Task: estimate the MACE-MPA-0 (machine-learned potential) result for BaAg2SiS3Se in P1 (remark: without LO-TO splitting).
Answer: maximum zone-center phonon frequency (no LO-TO splitting) 465 cm-1

Q: What does Stillinger-Weber (force field) give for Zn7Se6Te in R3m, No. 160 (remark: without LO-TO splitting)?
A: The maximum zone-center phonon frequency (no LO-TO splitting) is 332 cm-1.

Task: estimate the MACE-MPA-0 (machine-learned potential) result for Ti5Mo4Ir in P4/mmm, No. 123 (remark: without LO-TO splitting).
Answer: maximum zone-center phonon frequency (no LO-TO splitting) 262 cm-1

Task: estimate the PET-MAD-S 1.6 (machine-learned potential) result for ScTa2In3 in Cmmm, No. 65 (remark: without LO-TO splitting).
Answer: maximum zone-center phonon frequency (no LO-TO splitting) 235 cm-1

Q: What does HSE06 give for Pt7In in Fm-3m (remark: without LO-TO splitting)?
A: The maximum zone-center phonon frequency (no LO-TO splitting) is 202 cm-1.

Q: What does EAM (force field) give for Co5Ni3 in I-4m2, No. 119 (remark: without LO-TO splitting)?
A: The maximum zone-center phonon frequency (no LO-TO splitting) is 318 cm-1.

Task: estimate the HISS result for PuSi in F-43m, No. 216 (remark: not the ground state; doubtful; without LO-TO splitting).
Answer: maximum zone-center phonon frequency (no LO-TO splitting) 142 cm-1

Q: What does PET-OMat-S (machine-learned potential) give for NbV3Co4Si4 in Pm, No. 6 (remark: without LO-TO splitting)?
A: The maximum zone-center phonon frequency (no LO-TO splitting) is 449 cm-1.